Task: estimate the PBEsol result for Ti4Co3Ni (space group Amm2).
Answer: atomic volume 12.9 Å³/atom

Task: estimate the BEEF-vdW result for the La-Pd-Zn-Hg compound La2Pd4ZnHg3 (space group C222, no. 21).
Answer: atomic volume 23.0 Å³/atom